First-principles data

## BiSb5Te5Se in P3m1
HSE06+D3(BJ) results
remark: doubtful: it includes the strain energy of another functional's geometry
energy of mixing from Bi6Te5Se and Sb6Te5Se in the P3m1 structure: 19.24 meV/atom